According to r2SCAN, intermetallic Pt5Zn4Ga (space group P4/mmm) has an average QTAIM atomic volume of Pt of 18.3 Å³, an average QTAIM atomic volume of Zn of 10.3 Å³ and an average QTAIM atomic volume of Ga of 10.2 Å³.

According to r2SCAN, Sr2Co2GaC (strontium cobalt gallium carbide) (space group Immm) has an average QTAIM atomic volume of Sr of 19.9 Å³, an average QTAIM atomic volume of Co of 19.3 Å³, an average QTAIM atomic volume of Ga of 25.1 Å³ and an average QTAIM atomic volume of C of 16.1 Å³.

According to r2SCAN, CuGe3P4 (space group Pmn2_1) has an average QTAIM atomic volume of Cu of 14.3 Å³, an average QTAIM atomic volume of Ge of 17.0 Å³ and an average QTAIM atomic volume of P of 22.6 Å³.

At the r2SCAN level, Sr4ZrN4 (strontium zirconium nitride) (space group P-1) shows an average QTAIM atomic volume of Sr of 19.5 Å³, an average QTAIM atomic volume of Zr of 13.9 Å³ and an average QTAIM atomic volume of N of 21.5 Å³.

According to r2SCAN, intermetallic Sc2PdAl6 (space group P-3m1) has an average QTAIM atomic volume of Sc of 12.5 Å³, an average QTAIM atomic volume of Pd of 29.5 Å³ and an average QTAIM atomic volume of Al of 17.2 Å³.

According to r2SCAN, MgPt3Si2 (space group C2/m) has an average QTAIM atomic volume of Mg of 6.2 Å³, an average QTAIM atomic volume of Pt of 22.7 Å³ and an average QTAIM atomic volume of Si of 11.0 Å³.

According to r2SCAN, intermetallic Sr2LaPt4Ga3 (space group P-4m2) has an average QTAIM atomic volume of Sr of 18.8 Å³, an average QTAIM atomic volume of La of 21.7 Å³, an average QTAIM atomic volume of Pt of 27.8 Å³ and an average QTAIM atomic volume of Ga of 16.9 Å³.

According to r2SCAN, Sr2Ir2In (space group C2/c) has an average QTAIM atomic volume of Sr of 19.4 Å³, an average QTAIM atomic volume of Ir of 30.3 Å³ and an average QTAIM atomic volume of In of 25.1 Å³.

At the r2SCAN level, Ca2Pt9Al16 (space group Immm) shows an average QTAIM atomic volume of Ca of 13.8 Å³, an average QTAIM atomic volume of Pt of 34.6 Å³ and an average QTAIM atomic volume of Al of 7.0 Å³.

At the r2SCAN level, Ca2OsO6 (space group P42/mnm) shows an average QTAIM atomic volume of Ca of 12.0 Å³, an average QTAIM atomic volume of Os of 8.8 Å³ and an average QTAIM atomic volume of O of 15.1 Å³.

At the r2SCAN level, CsCdAlF6 (cesium cadmium aluminum fluoride) (space group Imma) shows an average QTAIM atomic volume of Cs of 36.7 Å³, an average QTAIM atomic volume of Cd of 14.3 Å³, an average QTAIM atomic volume of Al of 3.0 Å³ and an average QTAIM atomic volume of F of 14.7 Å³.

According to r2SCAN, Rb2Zr3OF12 (space group R-3m) has an average QTAIM atomic volume of Rb of 25.5 Å³, an average QTAIM atomic volume of Zr of 9.4 Å³, an average QTAIM atomic volume of O of 12.9 Å³ and an average QTAIM atomic volume of F of 13.7 Å³.